Simulation summary

When Ca8Mg5Zn in Cmmm is calculated with MACE-MPA-0 (machine-learned potential), the Hill shear modulus is 12.69 GPa, the Hill-averaged Young's modulus is 32.00 GPa, the highest phonon frequency at q = 0 for the cell used in the calculation is 204.2 cm^-1, the energy relative to the composition-weighted average of Ca4Mg3 and Ca4Zn3 in their I4/mmm forms is 1.259 meV atom⁻¹, the ν_VRH is 0.261 and the longitudinal wave speed c_L in a polycrystal is 4.577 km s⁻¹.

We ran PBEsol on HgCd2SSe2 in P1 (remark: doubtful: it relaxed to a cell whose proportions differ from the given one's by over 8%) and found that its Hill shear modulus is 15.47 GPa, its Hill-averaged Young's modulus is 42.41 GPa, its ν_VRH is 0.371, its longitudinal wave speed c_L in a polycrystal is 3.464 km s⁻¹, its polycrystalline transverse sound velocity is 1.570 km s⁻¹ and its Debye temperature from elastic constants is 175.4 K.

When InPt2Ti2 in P4/mbm, tetragonal is calculated with PET-MAD-S 1.6 (machine-learned potential), the Hill shear modulus is 51.39 GPa, the Hill-averaged Young's modulus is 138.0 GPa, the elastic stiffness c11 is 216.1 GPa, the elastic stiffness c12 is 127.0 GPa, the elastic stiffness c13 is 123.3 GPa and the elastic stiffness c33 is 159.7 GPa.

When Co5WTi6 in Immm, orthorhombic is calculated with EAM (force field), the Hill shear modulus is 34.60 GPa, the Hill-averaged Young's modulus is 95.60 GPa, the ν_VRH is 0.382, the longitudinal wave speed c_L in a polycrystal is 5.025 km s⁻¹, the polycrystalline transverse sound velocity is 2.199 km s⁻¹ and the Debye temperature from elastic constants is 301.0 K.

When Na2GaAlO4 in I-4 is calculated with PBEsol, the Hill shear modulus is 34.76 GPa, the Hill-averaged Young's modulus is 90.47 GPa, the elastic stiffness c11 is 155.4 GPa, the elastic stiffness c12 is 46.38 GPa, the elastic stiffness c13 is 67.07 GPa and the elastic stiffness c33 is 69.60 GPa.

When Zn2PdNi3La4 in Cm, monoclinic is calculated with MACE-MPA-0 (machine-learned potential), the Hill shear modulus is 16.71 GPa, the Hill-averaged Young's modulus is 46.06 GPa, the highest phonon frequency at q = 0 for the cell used in the calculation is 155.6 cm^-1, the energy relative to the composition-weighted average of La2Ni2Zn and La2Pd2Zn in their Immm forms is -1.000 meV atom⁻¹, the ν_VRH is 0.378 and the longitudinal wave speed c_L in a polycrystal is 3.369 km s⁻¹.

When CaScPt2Al in I-4m2 is calculated with PET-MAD-S 1.6 (machine-learned potential), the Hill shear modulus is 29.54 GPa, the Hill-averaged Young's modulus is 80.11 GPa, the elastic stiffness c11 is 113.2 GPa, the elastic stiffness c12 is 75.38 GPa, the elastic stiffness c13 is 77.74 GPa and the elastic stiffness c33 is 156.7 GPa.

When Fe13Ga3 in Amm2 is calculated with PET-OMat-S (machine-learned potential), the Hill shear modulus is 53.55 GPa, the Hill-averaged Young's modulus is 140.6 GPa, the ν_VRH is 0.312, the longitudinal wave speed c_L in a polycrystal is 4.922 km s⁻¹, the polycrystalline transverse sound velocity is 2.571 km s⁻¹ and the Debye temperature from elastic constants is 374.3 K.

When HfWN in P3m1 is calculated with PET-OMat-S (machine-learned potential), the Hill shear modulus is 107.2 GPa, the Hill-averaged Young's modulus is 279.0 GPa, the elastic stiffness c11 is 381.6 GPa, the elastic stiffness c12 is 126.2 GPa, the elastic stiffness c13 is 173.2 GPa and the elastic stiffness c33 is 409.0 GPa.

When Pd4Fe in I4/m, tetragonal is calculated with EAM (force field), the Hill shear modulus is 54.71 GPa, the Hill-averaged Young's modulus is 150.4 GPa, the elastic stiffness c11 is 258.5 GPa, the elastic stiffness c12 is 159.7 GPa, the elastic stiffness c13 is 179.8 GPa and the elastic stiffness c33 is 240.4 GPa.

When AlNi2Mg in P4/mmm, tetragonal is calculated with MACE-MPA-0 (machine-learned potential), the Hill shear modulus is 52.25 GPa, the Hill-averaged Young's modulus is 135.7 GPa, the elastic stiffness c11 is 152.4 GPa, the elastic stiffness c12 is 92.00 GPa, the elastic stiffness c13 is 96.59 GPa and the elastic stiffness c33 is 134.9 GPa.

We ran PET-OMat-S (machine-learned potential) on ZrHf2N2 in R3m, rhombohedral and found that its Hill shear modulus is 79.78 GPa, its Hill-averaged Young's modulus is 208.1 GPa, its elastic stiffness c11 is 323.8 GPa, its elastic stiffness c12 is 94.66 GPa, its elastic stiffness c13 is 104.4 GPa and its elastic stiffness c33 is 338.3 GPa.

We ran MACE-MPA-0 (machine-learned potential) on Zn2Pd2La in Fmmm, orthorhombic and found that its Hill shear modulus is 18.52 GPa, its Hill-averaged Young's modulus is 51.43 GPa, its elastic stiffness c11 is 96.57 GPa, its elastic stiffness c12 is 53.11 GPa, its elastic stiffness c13 is 74.36 GPa and its elastic stiffness c33 is 111.7 GPa.

We ran PET-OMat-S+D3(BJ) (machine-learned potential) on AlAgTeSe in I212121, orthorhombic and found that its Hill shear modulus is 13.80 GPa, its Hill-averaged Young's modulus is 38.02 GPa, its highest phonon frequency at q = 0 for the cell used in the calculation is 374.3 cm^-1, its energy relative to the composition-weighted average of AgAlSe2 and AgAlTe2 in their P-4m2 forms is 6.034 meV atom⁻¹, its ν_VRH is 0.377 and its longitudinal wave speed c_L in a polycrystal is 3.650 km s⁻¹.

We ran SevenNet-l3i5 (machine-learned potential) on CdSbO3 in R3, rhombohedral and found that its Hill shear modulus is 30.27 GPa, its Hill-averaged Young's modulus is 82.70 GPa, its elastic stiffness c11 is 173.3 GPa, its elastic stiffness c12 is 117.8 GPa, its elastic stiffness c13 is 64.96 GPa and its elastic stiffness c33 is 122.4 GPa.

We ran PET-OMAD-S (machine-learned potential) on IrRhZnAl in F-43m and found that its Hill shear modulus is 100.3 GPa, its Hill-averaged Young's modulus is 259.3 GPa, its elastic stiffness c11 is 311.4 GPa, its elastic stiffness c12 is 157.5 GPa, its elastic stiffness c44 is 119.7 GPa and its ν_VRH is 0.293.